amorphous indium gallium zinc oxide with an atomic ratio of In:Ga:Zn = 1:3:6, O atom (bonded to 2 In and 2 Zn; 2.81 Å from the defect) at an O vacancy holding one H (charge +1; as H on metal; the missing O was bonded to 3 In and 1 Zn; nearest metals In at 2.2 Å, In at 2.5 Å, Zn at 2.5 Å, In at 2.5 Å and In at 3.0 Å) by r2SCAN (remark: not checked against measurements; a learned potential made the glass; without the cell's charged background, about 0.2 eV higher per unit of positive charge; with the core hole its sign may differ) -> ΔE_B(O 1s, initial state) with respect to the pristine-film O average -0.30 eV, initial-state O 1s core-level binding energy shift relative to the same atom in the defect-free structure 0.23 eV
amorphous ternary oxide containing indium and zinc in a mole ratio of 1 to 3, O atom (bonded to 1 In and 3 Zn; to 1 In and 4 Zn without the defect; 3.22 Å from the defect) at an O vacancy with one H 3.9 Å away (charge -1; as H on metal; the missing O was bonded to 1 In and 3 Zn; the metals nearest to the vacant site are Zn at 1.5 Å, Zn at 1.7 Å, Zn at 1.8 Å, Zn at 2.6 Å and Zn at 2.9 Å) by r2SCAN (remark: not checked against measurements; a learned potential made the glass; metals trap two of the electrons, and in HSE06 such forms are almost never as stable as charge +1; without the cell's charged background, about 0.2 eV higher per unit of positive charge; with the core hole its sign may differ) -> ΔE_B(O 1s, initial state) with respect to the pristine-film O average -0.09 eV, initial-state O 1s core-level binding energy shift relative to the same atom in the defect-free structure 0.05 eV
amorphous indium gallium zinc oxide with an atomic ratio of In:Ga:Zn = 3:1:1, O atom (bonded to 3 In and 1 Ga; 3.99 Å from the defect) at an O vacancy (charge 0; the missing O was bonded to 2 In and 1 Ga; nearest metals In at 1.4 Å, Ga at 1.8 Å, In at 2.9 Å, In at 3.3 Å and Zn at 3.5 Å) by r2SCAN (remark: not checked against measurements; a learned potential made the glass; includes a lasting rearrangement of the glass; with the core hole its sign may differ) -> ΔE_B(O 1s, initial state) with respect to the pristine-film O average 0.58 eV, initial-state O 1s core-level binding energy shift relative to the same atom in the defect-free structure 0.07 eV
amorphous Ga₂O₃ (a-Ga₂O₃), O atom (bonded to 3 Ga; 2.72 Å from the defect) at an O vacancy with one H 2.3 Å away (charge -1; as H on metal; the missing O was bonded to 3 Ga; the metals nearest to the vacant site are Ga at 1.0 Å, Ga at 1.7 Å, Ga at 3.0 Å, Ga at 3.5 Å and Ga at 3.6 Å) by r2SCAN (remark: not checked against measurements; a learned potential made the glass; metals trap two of the electrons; includes a lasting rearrangement of the glass; without the cell's charged background, about 0.2 eV higher per unit of positive charge; with the core hole its sign may differ) -> ΔE_B(O 1s, initial state) with respect to the pristine-film O average -0.65 eV, initial-state O 1s core-level binding energy shift relative to the same atom in the defect-free structure -0.11 eV
amorphous indium gallium zinc oxide with an atomic ratio of In:Ga:Zn = 1:4:1, O atom (bonded to 1 In and 3 Ga; 2.83 Å from the defect) at an O vacancy holding two H (charge 0; as two H on metals; the missing O was bonded to 3 Ga and 1 Zn; nearest metals Ga at 1.7 Å, Ga at 2.0 Å, Ga at 2.4 Å, Zn at 2.7 Å and Ga at 3.5 Å) by r2SCAN (remark: not checked against measurements; a learned potential made the glass; with the core hole its sign may differ) -> ΔE_B(O 1s, initial state) with respect to the pristine-film O average -0.24 eV, initial-state O 1s core-level binding energy shift relative to the same atom in the defect-free structure -0.01 eV
amorphous ternary oxide containing indium and zinc in a mole ratio of 1 to 2, O atom (bonded to 2 In and 2 Zn; 3.34 Å from the defect) at an O vacancy (charge 0; the missing O was bonded to 2 In and 1 Zn; nearest metals Zn at 1.6 Å, In at 1.7 Å, In at 1.8 Å, In at 3.3 Å and Zn at 3.6 Å) by r2SCAN (remark: not checked against measurements; a learned potential made the glass; with the core hole its sign may differ) -> ΔE_B(O 1s, initial state) with respect to the pristine-film O average 0.26 eV, initial-state O 1s core-level binding energy shift relative to the same atom in the defect-free structure 0.16 eV
amorphous ternary oxide containing gallium and zinc in a mole ratio of 2 to 1, O atom (bonded to 3 Ga; 3.27 Å from the defect) at an O vacancy holding two H (charge +2; as one H on metal and a hydroxyl; the missing O was bonded to 2 Ga and 2 Zn; nearest metals Ga at 1.9 Å, Zn at 1.9 Å, Ga at 2.4 Å, Zn at 2.5 Å and Zn at 3.3 Å) by r2SCAN (remark: not checked against measurements; a learned potential made the glass; without the cell's charged background, about 0.2 eV higher per unit of positive charge; with the core hole its sign may differ) -> ΔE_B(O 1s, initial state) with respect to the pristine-film O average 0.08 eV, initial-state O 1s core-level binding energy shift relative to the same atom in the defect-free structure 0.31 eV
amorphous indium gallium zinc oxide with an atomic ratio of In:Ga:Zn = 1:3:2, O atom (bonded to 1 In, 2 Ga and 1 Zn; 3.05 Å from the defect) at an O vacancy (charge 0; the missing O was bonded to 1 In and 2 Zn; nearest metals Zn at 1.8 Å, In at 1.8 Å, Zn at 1.8 Å, In at 3.4 Å and In at 3.4 Å) by r2SCAN (remark: not checked against measurements; a learned potential made the glass; with the core hole its sign may differ) -> ΔE_B(O 1s, initial state) with respect to the pristine-film O average 0.19 eV, initial-state O 1s core-level binding energy shift relative to the same atom in the defect-free structure 0.04 eV
amorphous indium gallium zinc oxide with an atomic ratio of In:Ga:Zn = 3:2:1, O atom (neighbours Ga at 1.88 Å (which has 3 O), Zn at 1.93 Å (4 O), In at 2.14 Å (6 O); 2.49 Å from the defect) at an O vacancy holding one H (charge -1; as H on metal; the missing O was bonded to 2 In and 2 Ga; nearest metals Ga at 1.6 Å, In at 2.1 Å, Ga at 2.2 Å, In at 2.8 Å and Zn at 3.4 Å) by r2SCAN (remark: not checked against measurements; a learned potential made the glass; it may ionize in a larger cell; metals trap two of the electrons, and in HSE06 such forms are almost never as stable as charge +1; without the cell's charged background, about 0.2 eV higher per unit of positive charge; with the core hole its sign may differ) -> ΔE_B(O 1s, initial state) with respect to the pristine-film O average -0.47 eV, initial-state O 1s core-level binding energy shift relative to the same atom in the defect-free structure -0.42 eV
amorphous ternary oxide containing gallium and zinc in a mole ratio of 1 to 5, O atom (bonded to 1 Ga and 3 Zn; 2.69 Å from the defect) at an O vacancy (charge +2; the missing O was bonded to 1 Ga and 2 Zn; nearest metals Ga at 2.4 Å, Zn at 2.7 Å, Zn at 2.7 Å, Zn at 2.7 Å and Zn at 2.8 Å) by r2SCAN (remark: not checked against measurements; a learned potential made the glass; without the cell's charged background, about 0.2 eV higher per unit of positive charge; with the core hole its sign may differ) -> ΔE_B(O 1s, initial state) with respect to the pristine-film O average 0.49 eV, initial-state O 1s core-level binding energy shift relative to the same atom in the defect-free structure 0.33 eV
amorphous indium gallium zinc oxide with an atomic ratio of In:Ga:Zn = 2:3:1, O atom (bonded to 2 Ga and 1 Zn; 3.06 Å from the defect) at an O vacancy with one H 3.9 Å away (charge -1; as H on metal; the missing O was bonded to 1 In, 2 Ga and 1 Zn; the metals nearest to the vacant site are Zn at 1.5 Å, Ga at 1.8 Å, Ga at 2.1 Å, Zn at 2.6 Å and In at 3.6 Å) by r2SCAN (remark: not checked against measurements; a learned potential made the glass; metals trap two of the electrons, and in HSE06 such forms are almost never as stable as charge +1; without the cell's charged background, about 0.2 eV higher per unit of positive charge; with the core hole its sign may differ) -> ΔE_B(O 1s, initial state) with respect to the pristine-film O average -0.33 eV, initial-state O 1s core-level binding energy shift relative to the same atom in the defect-free structure 0.09 eV
amorphous ternary oxide containing gallium and zinc in a mole ratio of 1 to 1, O atom (bonded to 2 Ga and 1 Zn; 3.35 Å from the defect) at an O vacancy (charge 0; the missing O was bonded to 3 Ga; nearest metals Ga at 1.5 Å, Ga at 1.9 Å, Ga at 2.1 Å, Zn at 3.2 Å and Zn at 3.6 Å) by r2SCAN (remark: not checked against measurements; a learned potential made the glass; includes a lasting rearrangement of the glass; with the core hole its sign may differ) -> ΔE_B(O 1s, initial state) with respect to the pristine-film O average -0.22 eV, initial-state O 1s core-level binding energy shift relative to the same atom in the defect-free structure -0.09 eV
amorphous ternary oxide containing indium and gallium in a mole ratio of 2 to 1, O atom (bonded to 1 In and 2 Ga; 2.59 Å from the defect) at interstitial H (charge -1; as H on metal; nearest metals Ga at 1.8 Å, In at 1.9 Å, Ga at 2.5 Å, Ga at 2.9 Å and Ga at 3.1 Å) by r2SCAN (remark: not checked against measurements; a learned potential made the glass; usually not the lowest form at this charge; without the cell's charged background, about 0.2 eV higher per unit of positive charge; with the core hole its sign may differ) -> ΔE_B(O 1s, initial state) with respect to the pristine-film O average 0.15 eV, initial-state O 1s core-level binding energy shift relative to the same atom in the defect-free structure -0.01 eV
amorphous ternary oxide containing indium and gallium in a mole ratio of 1 to 2, O atom (bonded to 1 In and 2 Ga; 2.53 Å from the defect) at an O vacancy (charge +2; the missing O was bonded to 1 In and 2 Ga; nearest metals Ga at 2.0 Å, Ga at 2.3 Å, In at 2.5 Å, Ga at 2.9 Å and Ga at 3.1 Å) by r2SCAN (remark: not checked against measurements; a learned potential made the glass; without the cell's charged background, about 0.2 eV higher per unit of positive charge; with the core hole its sign may differ) -> ΔE_B(O 1s, initial state) with respect to the pristine-film O average 0.51 eV, initial-state O 1s core-level binding energy shift relative to the same atom in the defect-free structure 0.70 eV
amorphous Ga-Zn oxide (Ga:Zn = 1:2), O atom (bonded to 2 Ga and 1 Zn; 3.96 Å from the defect) at interstitial H (charge -1; as a hydroxyl; nearest metals Ga at 2.4 Å, Ga at 2.5 Å, Zn at 2.8 Å, Ga at 2.8 Å and Zn at 3.3 Å) by r2SCAN (remark: not checked against measurements; a learned potential made the glass; it may ionize in a larger cell; metals trap two of the electrons, and in HSE06 such forms are almost never as stable as charge +1; includes a lasting rearrangement of the glass; without the cell's charged background, about 0.2 eV higher per unit of positive charge; with the core hole its sign may differ) -> ΔE_B(O 1s, initial state) with respect to the pristine-film O average 0.16 eV, initial-state O 1s core-level binding energy shift relative to the same atom in the defect-free structure -0.04 eV
amorphous InGaZnO4 (cooled at 3 K/ps), O atom (bonded to 1 In, 1 Ga and 2 Zn; 3.04 Å from the defect) at an O vacancy (charge +2; the missing O was bonded to 2 In and 2 Zn; nearest metals Zn at 2.1 Å, In at 2.2 Å, In at 2.3 Å, Zn at 2.5 Å and Ga at 2.7 Å) by r2SCAN (remark: not checked against measurements; a learned potential made the glass; includes a lasting rearrangement of the glass; without the cell's charged background, about 0.2 eV higher per unit of positive charge; with the core hole its sign may differ) -> ΔE_B(O 1s, initial state) with respect to the pristine-film O average 0.63 eV, initial-state O 1s core-level binding energy shift relative to the same atom in the defect-free structure -0.01 eV
amorphous ternary oxide containing indium and gallium in a mole ratio of 1 to 5, O atom (bonded to 3 Ga; 2.84 Å from the defect) (the higher in shift of 2 such) at an O vacancy with two H 3.9 and 4.1 Å away (charge 0; as two H on metals; the missing O was bonded to 3 Ga; the metals nearest to the vacant site are Ga at 2.1 Å, Ga at 2.1 Å, Ga at 2.8 Å, Ga at 2.9 Å and Ga at 2.9 Å) by r2SCAN (remark: not checked against measurements; a learned potential made the glass; includes a lasting rearrangement of the glass; with the core hole its sign may differ) -> ΔE_B(O 1s, initial state) with respect to the pristine-film O average 0.63 eV, initial-state O 1s core-level binding energy shift relative to the same atom in the defect-free structure 0.35 eV
amorphous In-Zn oxide (In:Zn = 2:1), O atom (bonded to 3 In; 3.44 Å from the defect) at an O vacancy holding one H (charge +1; as H on metal; the missing O was bonded to 3 In; nearest metals In at 2.0 Å, In at 2.3 Å, In at 2.4 Å, In at 3.1 Å and In at 3.2 Å) by r2SCAN (remark: not checked against measurements; a learned potential made the glass; the structure isn't a minimum in HSE06; without the cell's charged background, about 0.2 eV higher per unit of positive charge; with the core hole its sign may differ) -> ΔE_B(O 1s, initial state) with respect to the pristine-film O average 0.27 eV, initial-state O 1s core-level binding energy shift relative to the same atom in the defect-free structure 0.04 eV
amorphous Ga-Zn oxide (Ga:Zn = 5:1), O atom (bonded to 3 Ga; 3.23 Å from the defect) at an O vacancy (charge 0; the missing O was bonded to 3 Ga; nearest metals Ga at 1.6 Å, Ga at 1.6 Å, Ga at 2.9 Å, Zn at 3.7 Å and Ga at 3.7 Å) by r2SCAN (remark: not checked against measurements; a learned potential made the glass; with the core hole its sign may differ) -> ΔE_B(O 1s, initial state) with respect to the pristine-film O average -0.32 eV, initial-state O 1s core-level binding energy shift relative to the same atom in the defect-free structure -0.34 eV
amorphous ternary oxide containing indium and gallium in a mole ratio of 1 to 1, O atom (of a hydroxyl; neighbours In at 2.09 Å (which has 6 O), In at 2.23 Å (5 O); H at 0.980 Å; 0.98 Å from the defect) at interstitial H (charge -1; as a hydroxyl; nearest metals Ga at 2.4 Å, In at 2.5 Å, In at 2.6 Å, Ga at 2.6 Å and Ga at 2.8 Å) by r2SCAN (remark: not checked against measurements; a learned potential made the glass; it may ionize in a larger cell; metals trap two of the electrons, and in HSE06 such forms are almost never as stable as charge +1; includes a lasting rearrangement of the glass; without the cell's charged background, about 0.2 eV higher per unit of positive charge; with the core hole its sign may differ) -> ΔE_B(O 1s, initial state) with respect to the pristine-film O average -0.39 eV, initial-state O 1s core-level binding energy shift relative to the same atom in the defect-free structure 0.05 eV
amorphous In-Ga-Zn oxide (In:Ga:Zn = 10:1:1), O atom (bonded to 3 In; to 3 In and 1 Zn without the defect; 3.22 Å from the defect) at an O vacancy with one H 2.6 Å away (charge -1; as H on metal; the missing O was bonded to 3 In; the metals nearest to the vacant site are In at 1.9 Å, In at 2.2 Å, In at 2.3 Å, In at 2.9 Å and Zn at 3.2 Å) by r2SCAN (remark: not checked against measurements; a learned potential made the glass; it may ionize in a larger cell; metals trap two of the electrons, and in HSE06 such forms are almost never as stable as charge +1; without the cell's charged background, about 0.2 eV higher per unit of positive charge; with the core hole its sign may differ) -> ΔE_B(O 1s, initial state) with respect to the pristine-film O average -0.25 eV, initial-state O 1s core-level binding energy shift relative to the same atom in the defect-free structure -0.35 eV
amorphous ternary oxide containing indium and zinc in a mole ratio of 5 to 1, O atom (bonded to 4 In; 3.23 Å from the defect) at an O vacancy (charge +2; the missing O was bonded to 3 In; nearest metals In at 2.3 Å, In at 2.5 Å, In at 3.0 Å, In at 3.6 Å and In at 3.7 Å) by r2SCAN (remark: not checked against measurements; a learned potential made the glass; includes a lasting rearrangement of the glass; without the cell's charged background, about 0.2 eV higher per unit of positive charge; with the core hole its sign may differ) -> ΔE_B(O 1s, initial state) with respect to the pristine-film O average -0.26 eV, initial-state O 1s core-level binding energy shift relative to the same atom in the defect-free structure -0.03 eV
amorphous indium gallium zinc oxide with an atomic ratio of In:Ga:Zn = 1:2:1, O atom (neighbours Zn at 1.95 Å (which has 4 O), Ga at 1.95 Å (5 O), Ga at 2.02 Å (5 O), Zn at 2.03 Å (4 O)), defect-free quenched configuration #8 by r2SCAN (remark: not checked against measurements; a learned potential made the glass) -> ΔE_B(O 1s, initial state) with respect to the pristine-film O average 0.78 eV
amorphous indium gallium zinc oxide with an atomic ratio of In:Ga:Zn = 1:1:4, O atom (bonded to 1 In, 1 Ga and 2 Zn; 3.65 Å from the defect) at an O vacancy holding two H (charge +2; as one H on metal and a hydroxyl; the missing O was bonded to 2 In and 2 Zn; nearest metals In at 1.9 Å, Zn at 2.1 Å, Zn at 2.2 Å, Ga at 3.1 Å and In at 3.2 Å) by r2SCAN (remark: not checked against measurements; a learned potential made the glass; without the cell's charged background, about 0.2 eV higher per unit of positive charge; with the core hole its sign may differ) -> ΔE_B(O 1s, initial state) with respect to the pristine-film O average -0.09 eV, initial-state O 1s core-level binding energy shift relative to the same atom in the defect-free structure -0.01 eV